DFT results

transition-state theory on optB88-vdW//r2SCAN+rVV10 (no better than guessing on published processes) predicts that the initial uptake of MoO2Cl2 with no inhibitor on bare Co(0001) versus amorphous HfO2 with 6.7 OH per nm² (precursor at 10 Pa) (remark: r2SCAN+rVV10 missed its lab check on sticking probabilities; first steps on ideal surfaces, not a film's selectivity; one patch of a glass that a learned potential made; the limits are for a further step that takes 1 s or no time; this approach missed its lab check on selectivity; uptake on Co(0001) may be too high) has a minimum log10 ratio of the uptake rate on Co(0001) to that on HfO2 at 550 °C of -1.4 and an upper bound for the uptake rate on Co(0001) relative to that on HfO2, as log10, at 550 °C of 0.1.